Zn3STe2 in C222, neutral Te-on-Zn antisite (next to 2 S and 2 Te), 24-atom cell by B3PW91 → calculated max. energy gap near EF 1.355 eV, calculated occupied-unoccupied gap 1.355 eV
VB2 (vanadium diboride), (10-11)-cut slab, thickness of about 8 Å, with substitution of the outermost V by Ta by rVV10 → work function 4.6 eV